Computed values

| formula | case | method | remark | ν̃_harm of the band's lowest-wavenumber component [1/cm] | maximum harmonic wavenumber among the band's modes [1/cm] |
|---|---|---|---|---|---|
| (101)-oriented alpha-cristobalite SiO$_2$ with 4.9 Q3 Si-OH surface sites per nm² | band of the antisymmetric deformation of CH3 bonded to O (6 modes per cell) at the reacting site before the step O-Hf(OMe)3* + H2O → O-Hf(OH)(OMe)2* + MeOH (earlier: Hf(OMe)4 monomer binds at O-H and loses OMe as MeOH), simulation cell of 1.6 nm² | r²SCAN+rVV10 | such values missed their lab check in r2SCAN+rVV10 | 1485 | 1489 |
| Si(110) surface with all other sites capped by H | band of the umbrella of CH3 bonded to Ga (2 modes per cell) at the reacting site after the step Ga(CH3)3(g) → Ga(CH3)2* + CH3* (at two bonded surface atoms (bare Si and bare Si)), simulation cell of 1.3 nm² | r²SCAN+rVV10 | the product may have lower forms | 1195 | 1201 |